crystal & symmetry & system & functional & remark & result \\
\hline
isolated neutral Sc–Ru atom pair & - & lowest-energy state found, μ > 0 for Ru(δ+) polarity & scalar-relativistic r2SCAN & - & dipole moment (1.2 Å apart) -3.70 D; dipole moment (1.3 Å apart) -3.98 D; dipole moment (1.4 Å apart) -3.71 D; dipole moment (1.5 Å apart) -3.20 D; dipole moment (1.6 Å apart) -2.71 D; dipole moment (1.8 Å apart) -2.11 D \\
Lu-substituted wurtzite Al$_{0.67}$Sc$_{0.33}$N (12.5% cation-site substitution) & - & 0 GPa, Al$_{26}$Sc$_{16}$Lu$_{6}$N$_{48}$ quasirandom supercell, single configuration & r2SCAN+rVV10 & - & volume per cation site 24.24 Å³; c/a ratio 1.480; mean internal parameter u 0.4064 \\
Cl on O's site in amorphous In-Ga oxide (In:Ga = 3:1) & - & at an O site originally bonded to Ga at 1.97 Å, In at 2.12 Å, In at 2.19 Å, In at 2.32 Å, Fermi level at the conduction band minimum, against ½Cl2 and ½O2 & HISS & a learned potential made the glass; not checked against measurements; one site in one model & formation energy (charge +1) 2.26 eV \\
pseudomorphic Al$_{0.25}$Ga$_{0.75}$N layer on a GaN(0001) substrate & - & N atom (bonded to 4 Ga at 1.94 to 1.96 Å; 6.2 Å into the GaN from the interface at the N face (000-1) of GaN) in a stack & r2SCAN ΔSCF on HSE06 geometries & atoms' shifts narrowly missed their lab check; one small model of the interface; the alloy is an ordered stand-in & core-level N 1s binding-energy shift (relative to the mean line inside the GaN) 0.00 eV \\
gaseous SiH3(SiMe3) & - & name: (trimethylsilyl)silane & binary-encounter-Bethe (BEB) theory on Hartree-Fock orbitals with an ωB97M-V threshold & not checked against measurements & electron-impact ionization rate coefficient (Maxwellian electrons, kT = 2 eV) 3.7e-16 m³/s; electron-impact ionization rate coefficient (Maxwellian electrons, kT = 3 eV) 3.2e-15 m³/s; electron-impact ionization rate coefficient (Maxwellian electrons, kT = 5 eV) 2.2e-14 m³/s; electron-impact ionization rate coefficient (Maxwellian electrons, kT = 10 eV) 1.2e-13 m³/s \\
porous organosilicate glass (SiCOH) with two methyl groups to three Si (modelled as Si27C18O45H54) & - & reaction Si-O + HCl → Si-Cl + H-O of one molecule with one Si-O bond, at one 1.62 Å bond picked as typical, with the attacked Si bonded to 3 O and 1 C, and the leaving O to 2 Si at an angle of 150° to the bond & rev-vdW-DF2 on r2SCAN+rVV10 geometries & barely checked against measurements; the glass is a bond-switching model; probably about 0.2 eV too low, to judge by coupled cluster on molecules & transition-state energy (relative to the free gas and the empty glass) 1.08 eV; activation barrier (from the molecule's lowest state beside the bond) 1.49 eV \\
N-doped amorphous In-Ga-O (one N_O, In:Ga = 1:2) & - & O site, d(O–Ga) = 1.93, 1.95, 1.97 Å and d(O–In) = 2.15 Å in the defect-free cell & DD-PBE0 & a learned potential made the glass; not checked against measurements, and a related check on crystals missed; a single hole may be bound too weakly; one site in one model; may include the glass's own relaxation; includes a lasting rearrangement of the glass & effective correlation energy U 0.20 eV \\
Zr-N bond-breaking reaction in wet etching of an oxidized zirconium nitride surface (modeled as the cluster Zr(OH)$_{3}$-NH$_{2}$) by aqueous HF & - & extra explicit waters: 3, etchant: 1 M, path: new group binds to the metal first & ωB97M-V/SMD//B3LYP-D4 & this method missed its lab check; includes the metal's uptake of water; the metal may hold too few waters & Gibbs energy of the reactant complex relative to the separated reactants (25 °C) -111.8 kJ/mol; Gibbs energy of the first transition state relative to the separated reactants (Zr-F forms, 25 °C) -73.5 kJ/mol; Gibbs energy of the intermediate relative to the separated reactants (with the bond whole and a new group other than water on the metal, 25 °C) -147.4 kJ/mol; Gibbs energy of the second transition state relative to the separated reactants (Zr-N breaks, 25 °C) -97.7 kJ/mol; Gibbs energy of the product complex relative to the separated reactants (25 °C) -136.6 kJ/mol \\
the aqueous cleavage of the Si-F bond of Si(OH)2F-F by OH⁻ & - & 3 further explicit waters, etchant at 1 mol/L, associative path & ωB97M-V/C-PCM//B3LYP-D4 & this method missed its lab check & Gibbs energy barrier at 25 °C (largest rise from the reactants or any minimum reached first) 51.4 kJ/mol; log10 of the Eyring rate per bond in s⁻¹ (25 °C, 1 mol/L of etchant) 3.8 \\
TiTaN2 & I41/amd & interstitial Mo, an ordered alloy & RPBE on r2SCAN geometries & not checked against measurements & solution energy (against bulk Mo) 8.14 eV \\
isolated neutral Zn–Ag atom pair & - & lowest-energy state found, with respect to the isolated atoms & scalar-relativistic MP2 & not checked against measurements & interaction energy (0.9 Å apart) 245.8 eV; interaction energy (1 Å apart) 157.4 eV; interaction energy (1.1 Å apart) 100.6 eV; interaction energy (1.2 Å apart) 63.42 eV; interaction energy (1.3 Å apart) 39.81 eV; interaction energy (1.4 Å apart) 24.96 eV \\
amorphous InGaZnO4 of low density (4.75 g/cm³) & - & O atom (bonded to 2 In and 1 Ga at 1.87 to 2.15 Å), defect-free, quenched sample 8 & LAK on r2SCAN geometries & such values missed their lab check; a learned potential made the glass & quadrupole coupling C_Q of ¹⁷O 4.55 MHz \\